We ran PBE on TiSnPb2O6 [No. 25] and found that its lattice constant a is 3.875 Å, its lattice constant b is 7.747 Å, its lattice constant c is 4.958 Å, its density is 7.553 g/cm³, its mean distance to the nearest neighbour is 2.042 Å and its shortest distance from Ti to its first shell of neighbours is 1.736 Å.
We ran PBEsol on TiPbSr2O6 [No. 123] and found that its formation energy is -2.45 eV per atom.
When KO3Br [No. 160] is calculated with GW (G0W0 from PBEsol), the theoretical smallest direct gap is 6.602 eV.
Experiment gives BaTiO3 (cubic perovskite, Pm-3m) at ambient pressure a bulk modulus of 200 GPa. When cubic barium titanate (at 4 GPa, starting from the I4/mcm structure) is calculated with rigid-ion Morse (force field), the bulk modulus is 181 GPa.
When ordered Ta1.5Nb0.5O5 [No. 25] (ε_[001] = +3%, uniaxial) is calculated with PET-OMat-S (machine-learned potential), the volume is 13.0 Å³ per atom.
When W2Mo2SSe7 [Cm] (-1.5% biaxial strain in the (100) plane) is calculated with GFN1-xTB (tight binding), the theoretical smallest direct gap is 1.344 eV.
We ran PBE+D3(BJ) on H4MgZnO4 [No. 12] (ε_[010] = -0.75%, uniaxial) and found that its longest distance from Zn to its first shell of neighbours is 2.159 Å and its mean transverse strain is 0.191 %.
We ran MACE-MPA-0 (machine-learned potential) on indium monoselenide (InSe) [No. 140] (at the lattice parameters of InTe) and found that its lowest optical phonon at the zone centre (negative if imaginary) is -35.31 cm⁻¹.